Simulation summary

When Na2HgSnCl6 (R3) is calculated with DFT (PBEsol), the C33 is 36.54 GPa, the C44 is 9.21 GPa, the isotropic Poisson ratio (VRH) is 0.376, the polycrystalline longitudinal sound velocity is 3.247 km/s, the polycrystalline shear wave velocity is 1.449 km/s and the θ_D^el is 163.8 K.
We ran optB88-vdW on CaCuFeGe₂ (I4̄m2, #119) (under biaxial strain of -2.4% in the (001) plane) (remark: not the ground state) and found that its magnetic moment is 0.35 μB/atom.
We ran SevenNet-l3i5 (machine-learned potential) on Pb₂Se₃ (R3̄m, #166) (remark: doubtful: it includes the strain energy of another functional's geometry) and found that its formation energy per atom is -0.26 eV per atom.
When ScNi₂Zn (P4/mmm, #123) is calculated with MS0, the volume per atom is 13.5 Å³/atom.
When InZrSc₅Sn (Amm2, #38) is calculated with r2SCAN meta-GGA, the volume per atom is 22.8 Å³/atom.
We ran DFT (PBEsol) on NbCoNi₂Si₅ (Imm2, #44) and found that its formation energy per atom is -0.48 eV per atom.
When Hf3RuRh2 (P4/mmm) (at 12 GPa) is calculated with PET-OMat-S (machine-learned potential), the volume per atom is 16.3 Å³/atom.
When Ni₃ZnAl₂ (P4/mmm, #123) is calculated with HSE06 hybrid DFT (remark: doubtful: it includes the strain energy of another functional's geometry), the formation energy per atom is -0.58 eV per atom.